Task: estimate the PBE0-D3(BJ) result for gaseous VO(OH)3.
Answer: smallest V-O interatomic distance, central atom to ligand 1.556 Å, r_max(V–O), central atom to ligand 1.764 Å, q_IAO of the central V 1.54 e and q_Bader(V), central atom 2.30 e

Q: What does ωB97X-D3(BJ) give for gaseous VO(OMe)⁻ (quartet, anion of: methoxooxovanadium)?
A: The shortest central atom–ligand distance d(V–O) is 1.642 Å, the longest center-to-ligand V–O distance is 1.885 Å and the O–V–O valence angle is 143 deg.

Task: estimate the PBE0-D3(BJ) result for gaseous [V(OEt)4]2 (remark: a ground state's spin is unsure).
Answer: smallest V-O interatomic distance, central atom to ligand 1.770 Å, r_max(V–O), central atom to ligand 2.085 Å, q_IAO of the central V 1.51 e, q_Bader(V), central atom 2.20 e and M–M distance, where M is the central atom 3.169 Å